{"compound": "rock-salt SnSe", "space_group": "Fm-3m", "system": "Sn-site Rh (Rh_Sn), 1 out of 27", "method": "SevenNet-0 (machine-learned potential)", "substitution energy [eV]": 0.74}
{"compound": "ordered CdS0.1Se0.5Te0.4", "space_group": "P1", "system": "Te-site I (I_Te) (site 1 of 4), 1 out of 8", "method": "r2SCAN+D3(BJ)-ATM", "remark": "doubtful: it includes the strain energy of another functional's geometry", "substitution energy [eV]": 0.37}
{"compound": "MgLa2Sn9", "space_group": "P4/mmm", "system": "Pb substituting for Sn (site 3 of 4), 1 in 18", "method": "PBEsol+D3(BJ)", "remark": "doubtful: it includes the strain energy of another functional's geometry", "substitution energy [eV]": 0.33}
{"compound": "intermetallic Ta2CoAl3", "space_group": "R-3m", "system": "Ta-site Hf (Hf_Ta), 1 out of 8", "method": "r2SCAN+SOC", "substitution energy [eV]": -0.09}
{"compound": "Al2BPAs2", "space_group": "P3m1", "system": "Al-site Zn (Zn_Al) (next to 3 As and 1 P), 1 out of 8", "method": "MS2", "remark": "doubtful: it includes the strain energy of another functional's geometry", "substitution energy [eV]": 1.24}
{"compound": "intermetallic VIr3", "space_group": "Pm-3m", "system": "Ir-site Pd (Pd_Ir), 1 out of 24", "method": "vdW-DF-cx", "remark": "doubtful: it includes the strain energy of another functional's geometry", "substitution energy [eV]": 0.61}
{"compound": "FeHgC4N4S4", "space_group": "I-4", "system": "S-site Br (Br_S), 1 out of 8", "method": "DFT (PBEsol)", "substitution energy [eV]": 1.11}
{"compound": "Ni2SiO4 spinel", "system": "Si-site Li (Li_Si), 1 out of 4", "method": "r2SCAN meta-GGA", "substitution energy [eV]": 5.48}
{"compound": "intermetallic Sc2MnNi2", "space_group": "C2/m", "system": "Ni-site Fe (Fe_Ni), 1 out of 12", "method": "PET-OMat-S (machine-learned potential)", "substitution energy [eV]": 0.69}
{"compound": "Mg2Ir5GaB2", "space_group": "P4/mbm", "system": "Al substituting for Ga, 1 in 4", "method": "rev-vdW-DF2", "remark": "doubtful: it includes the strain energy of another functional's geometry", "substitution energy [eV]": -0.80}
{"compound": "Ruddlesden-Popper SnBa2O4", "space_group": "I4/mmm", "system": "Ba-site Sc (Sc_Ba), 1 out of 10", "method": "r2SCAN meta-GGA", "remark": "doubtful: a missing or small moment may come from starting with too little spin, or none", "substitution energy [eV]": 1.32}
{"compound": "CoNi3Al4", "space_group": "C2/m", "system": "Ga substituting for Co, 1 in 4", "method": "HSE06 hybrid DFT", "remark": "doubtful: it includes the strain energy of another functional's geometry", "substitution energy [eV]": 1.84}
{"compound": "double perovskite CoSr2TeO6", "system": "Co-site Cr (Cr_Co), 1 out of 4", "method": "r2SCAN+rVV10", "substitution energy [eV]": -1.44}
{"compound": "Ge5Te6", "space_group": "C2/m", "system": "In substituting for Ge (site 2 of 3), 1 in 15", "method": "OFR2", "remark": "doubtful: it includes the strain energy of another functional's geometry", "substitution energy [eV]": -0.74}
{"compound": "scandium indium aluminum nitride Sc2In3AlN6", "space_group": "Pmm2", "system": "N-site O (O_N) (site 4 of 6), 1 out of 12", "method": "SevenNet-0 (machine-learned potential)", "substitution energy [eV]": -2.15}
{"compound": "ordered Cd0.375Zn0.625O", "space_group": "P3m1", "system": "Zn-site Al (Al_Zn) (site 5 of 5), 1 out of 15", "method": "vdW-DF-cx", "remark": "doubtful: it includes the strain energy of another functional's geometry", "substitution energy [eV]": -3.13}
{"compound": "lanthanum indium germanide La3In4Ge", "space_group": "I4/mcm", "system": "In-site Tl (Tl_In), 1 out of 16", "method": "HSE06 hybrid DFT", "substitution energy [eV]": 0.17}
{"compound": "pyrite-type PdN2", "space_group": "Pa-3", "system": "Cr substituting for Pd, 1 in 16", "method": "PET-OMat-S (machine-learned potential)", "substitution energy [eV]": -1.10}
{"compound": "zircon-type LuVO4", "space_group": "I41/amd", "system": "Ir substituting for V, 1 in 6", "method": "r2SCAN+D3(BJ)", "substitution energy [eV]": 9.09}
{"compound": "molybdenum carbide Mo2C", "space_group": "P-31m", "system": "Mo-site Co (Co_Mo), 1 out of 18", "method": "DFT (PBEsol)", "substitution energy [eV]": 0.91}
{"compound": "B11 AgTi", "system": "Ti-site In (In_Ti), 1 out of 16", "method": "HSE06 hybrid DFT", "substitution energy [eV]": 0.32}
{"compound": "strontium scandium oxide Sr3Sc4O9", "space_group": "R3", "system": "Sr-site K (K_Sr) (site 3 of 3), 1 out of 6", "method": "DFT (PBEsol)", "substitution energy [eV]": 4.23}
{"compound": "intermetallic Mg2InBi", "space_group": "P4/mmm", "system": "Bi-site Sn (Sn_Bi), 1 out of 8", "method": "r2SCAN meta-GGA", "substitution energy [eV]": 0.02}
{"compound": "intermetallic SrRuIr2Ga4", "space_group": "R-3m", "system": "Ru-site Au (Au_Ru), 1 out of 4", "method": "r2SCAN+rVV10", "substitution energy [eV]": 0.97}
{"compound": "intermetallic Ca2MgCu3Sn4", "space_group": "C222", "system": "Cu-site Ni (Ni_Cu) (8-fold site), 1 out of 9", "method": "r2SCAN meta-GGA", "remark": "doubtful: it includes the strain energy of another functional's geometry", "substitution energy [eV]": 0.04}
{"compound": "dolerophanite (Cu2SO5)", "system": "O-site N (N_O) (site 3 of 4), 1 out of 20", "method": "HSE06 hybrid DFT", "substitution energy [eV]": 4.95}
{"compound": "ordered MgZr0.5Ti0.5O3", "space_group": "P4mm", "system": "Ti-site In (In_Ti), 1 out of 4", "method": "HSE06 hybrid DFT", "remark": "doubtful: it includes the strain energy of another functional's geometry", "substitution energy [eV]": 7.45}
{"compound": "intermetallic ScCu4In", "space_group": "F-43m", "system": "Cu-site Ag (Ag_Cu), 1 out of 16", "method": "HSE06 hybrid DFT", "substitution energy [eV]": 0.41}
{"compound": "TiNb4C4", "space_group": "I4/m", "system": "B substituting for C, 1 in 16", "method": "WC", "remark": "doubtful: it includes the strain energy of another functional's geometry", "substitution energy [eV]": 0.30}
{"compound": "aluminum titanium oxide Al2TiO5", "space_group": "Cmc21", "system": "Al-site Zn (Zn_Al) (site 1 of 2), 1 out of 12", "method": "DFT (PBEsol)", "substitution energy [eV]": 6.03}
{"compound": "Hg2MgSTe2", "space_group": "Cm", "system": "Te-site P (P_Te) (next to 3 Hg and 1 Mg), 1 out of 12", "method": "DFT-LDA", "remark": "doubtful: it includes the strain energy of another functional's geometry", "substitution energy [eV]": 1.19}
{"compound": "Ta6WMo5", "space_group": "C2/m", "system": "Ti substituting for Mo (site 3 of 3), 1 in 10", "method": "PET-OMat-S (machine-learned potential)", "substitution energy [eV]": 0.38}